- isolated neutral Sn–Os atom pair, lowest-energy electronic solution found, interaction potential in units of the bare nucleus–nucleus Coulomb energy: scalar-relativistic r²SCAN (remark: not checked against measurements; lacks spin-orbit coupling, which matters here) screening function φ(1.8 Å) 0.000208, screening function φ(2 Å) -7.51e-06, screening function φ(2.2 Å) -0.000108
- bare ruthenium(0001), reaction HfCp(NMe2)3 → C11H22HfN3* + H* (by C-H scission; HfCp(NMe2)3 = (cyclopentadienyl)tris(dimethylamido)hafnium) at a full inhibitor layer of trimethoxy(propyl)silane (bound by Si(nPr)(OMe)3 → SiC6H15O3* + ½ H2; 1.9 per nm²), less one molecule per cell,, 1.57 nm² supercell: optB88-vdW//r²SCAN+rVV10 (remark: not checked against measurements) ΔETS (vs. separated reactants) -1.19 eV, activation barrier relative to the adsorbed state 0.59 eV, transition-state destabilization by the inhibitor (positive if raised), inhibited minus uninhibited surface at their respective best sites 0.98 eV, energy change of reaction from isolated reactants to adsorbed products -1.94 eV